Simulation summary

formula, symmetry, case, functional, remark, result
Re4Fe7RhSi4, "P-43m, No. 215", -, r2SCAN, -, net moment 0.76 μB/atom
CeLu2In3, "P4/mmm, No. 123", -, PET-OMat-S (machine-learned potential), -, volume 26.1 Å³/atom
Cu2Ag7, "P-31m, No. 162", at a pressure of 12 GPa, HSE06, -, calculated band gap 0.00 eV
C4H3BrN2, "P2_1/c, No. 14", at a pressure of 3 GPa, HSE06+D3(BJ), -, mean electron mass 2.93 m_e
BaFeS2O8, P-3m1, -, r²SCAN+rVV10, -, largest spin moment on one atom 3.608 μB
Sr2PdLiAs2, "P-6m2, No. 187", under uniaxial strain of +0.5% in the [010] direction, OFR2, -, density of states within about 0.2 eV of the Fermi level 0.530 states/eV per atom
Ga3AlBN5, "R3m, No. 160", -, PBEsol, doubtful: the cell is unstable against strain in DFT, bulk modulus 208 GPa
Mg3PdAu5Zn3, "Imm2, No. 44", -, r2SCAN, -, density of states within about 0.4 eV of the Fermi level 0.247 states/eV per atom